Q: What does HSE give for Au$_{\mathrm{Cs}}^{×}$ in CsAuTe (Pmma) (24-atom simulation cell)?
A: The mean outward shift of the defect site's first shell of neighbours is -0.069 Å and the largest shift of a host atom is 0.616 Å.

Q: What does r²SCAN give for Pd$_{\mathrm{Sc}}^{×}$ in ScPd$_2$In$_2$ (P$\bar{3}$m1) (30-atom simulation cell)?
A: The mean outward shift of the defect site's first shell of neighbours is 0.041 Å and the largest shift of a host atom is 0.105 Å.

Q: What does r²SCAN give for Ga$_{\mathrm{In}}^{×}$ (site 1 of 4) in In$_2$GaPAs$_2$ (P3m1) (48-atom simulation cell)?
A: The mean outward shift of the defect site's first shell of neighbours is -0.132 Å and the largest shift of a host atom is 0.169 Å.

Q: What does HSE give for a neutral C vacancy (site 2 of 2) in a sheet of ZnB2C8N8 (19-atom cell) (remark: doubtful: two programs disagree under PBEsol)?
A: The mean outward shift of the defect site's first shell of neighbours is -1.026 Å and the largest shift of a host atom is 1.086 Å.

Q: What does r²SCAN give for Zr$_{\mathrm{Si}}^{×}$ in Zr$_3$MnAl$_3$Si$_2$ (P$\bar{6}$2m) (27-atom simulation cell)?
A: The mean outward shift of the defect site's first shell of neighbours is 0.070 Å and the largest shift of a host atom is 0.202 Å.

Q: What does r²SCAN give for v$_{\mathrm{P}}^{×}$ (site 1 of 6) in InGa$_4$AlP$_6$ (Pmm2) (24-atom simulation cell)?
A: The mean outward shift of the defect site's first shell of neighbours is -0.110 Å and the largest shift of a host atom is 0.882 Å.

Task: estimate the r²SCAN result for v$_{\mathrm{C}}^{×}$ (site 1 of 2) in Hf$_4$C$_3$O (Cmmm) (32-atom simulation cell).
Answer: mean outward shift of the defect site's first shell of neighbours 0.079 Å and largest shift of a host atom 0.080 Å

Task: estimate the r2SCAN+rVV10 result for Mo$_{\mathrm{S}}^{×}$ (site 2 of 2) in Mo$_2$S$_2$SeTe (R3m) (24-atom simulation cell).
Answer: mean outward shift of the defect site's first shell of neighbours -0.108 Å and largest shift of a host atom 0.134 Å

Task: estimate the GGA-PBEsol result for Al$_{\mathrm{V}}^{×}$ in Ti$_5$VAlC$_3$ (R3m) (40-atom simulation cell).
Answer: mean outward shift of the defect site's first shell of neighbours 0.007 Å and largest shift of a host atom 0.245 Å

Task: estimate the HSE result for v$_{\mathrm{Ge}}^{×}$ in K$_2$BeGeTe$_4$ (I$\bar{4}$) (32-atom simulation cell).
Answer: mean outward shift of the defect site's first shell of neighbours -0.238 Å and largest shift of a host atom 1.227 Å

Task: estimate the r2SCAN+D3(BJ) result for a neutral Pt vacancy (site 1 of 2) in HfTiPt2Se8 (P2/m) (24-atom cell).
Answer: mean outward shift of the defect site's first shell of neighbours -0.127 Å and largest shift of a host atom 0.611 Å

Q: What does r²SCAN give for v$_{\mathrm{Te}}^{×}$ in LiLuTe$_2$ (P$\bar{3}$m1) (36-atom simulation cell)?
A: The mean outward shift of the defect site's first shell of neighbours is 0.146 Å and the largest shift of a host atom is 0.205 Å.

Task: estimate the r²SCAN result for a neutral Si vacancy in Ba3Ga2Si2 (Immm) (35-atom cell).
Answer: mean outward shift of the defect site's first shell of neighbours 0.041 Å and largest shift of a host atom 0.100 Å

Task: estimate the r²SCAN result for v$_{\mathrm{In}}^{×}$ (site 2 of 5) in In$_8$N$_3$As$_5$ (Pmm2) (32-atom simulation cell) (remark: doubtful: the result may have an error that comes from the set-up or the analysis).
Answer: mean outward shift of the defect site's first shell of neighbours 0.441 Å

Q: What does r²SCAN give for As$_{\mathrm{Al}}^{×}$ (next to 2 As and 2 P) in In$_4$Al$_4$P$_3$As$_5$ (Cm) (32-atom simulation cell)?
A: The mean outward shift of the defect site's first shell of neighbours is 0.131 Å and the largest shift of a host atom is 0.203 Å.

Task: estimate the r²SCAN result for Al$_{\mathrm{Cu}}^{×}$ (site 3 of 3) in Ca$_2$Cu$_4$AlGe$_3$ (P$\bar{4}$m2) (30-atom simulation cell).
Answer: mean outward shift of the defect site's first shell of neighbours 0.093 Å and largest shift of a host atom 0.114 Å

Task: estimate the r²SCAN result for Al$_{\mathrm{In}}^{×}$ (site 1 of 2) in In$_2$GaAl$_3$P$_6$ (C2) (36-atom simulation cell).
Answer: mean outward shift of the defect site's first shell of neighbours -0.135 Å and largest shift of a host atom 0.142 Å

Q: What does r2SCAN+D3(BJ) give for a neutral Se vacancy (site 1 of 3) in TiPtSe3Te (P3m1) (24-atom cell)?
A: The mean outward shift of the defect site's first shell of neighbours is 0.330 Å and the largest shift of a host atom is 0.350 Å.

Task: estimate the r2SCAN+rVV10 result for W$_{\mathrm{S}}^{×}$ in tungsten sulfoselenide (P$\bar{6}$m2) (24-atom simulation cell).
Answer: mean outward shift of the defect site's first shell of neighbours -0.070 Å and largest shift of a host atom 0.079 Å

Q: What does r²SCAN give for Ti$_{\mathrm{W}}^{×}$ in TiW$_2$ (Fd$\bar{3}$m) (24-atom simulation cell)?
A: The mean outward shift of the defect site's first shell of neighbours is 0.003 Å and the largest shift of a host atom is 0.011 Å.

Q: What does r2SCAN+D3(BJ) give for a neutral Te vacancy in HfTeSe4 (C2/m) (36-atom cell) (remark: doubtful: the cell, or its vacuum, may be too small for this result)?
A: The mean outward shift of the defect site's first shell of neighbours is 0.066 Å and the largest shift of a host atom is 1.025 Å.

Task: estimate the r²SCAN result for v$_{\mathrm{Ag}}^{×}$ in La$_5$Ag$_2$Sb (I4/mcm) (32-atom simulation cell).
Answer: mean outward shift of the defect site's first shell of neighbours -0.064 Å and largest shift of a host atom 0.341 Å

Q: What does r²SCAN give for a neutral In-on-Si antisite in Ca5InSi2 (Fmmm) (32-atom cell) (remark: doubtful: a label or description may not fit the structure that was computed)?
A: The mean outward shift of the defect site's first shell of neighbours is 0.080 Å.

Task: estimate the r²SCAN result for v$_{\mathrm{Zr}}^{×}$ in MgZr$_2$Al (P4/mmm) (36-atom simulation cell).
Answer: mean outward shift of the defect site's first shell of neighbours -0.020 Å and largest shift of a host atom 0.119 Å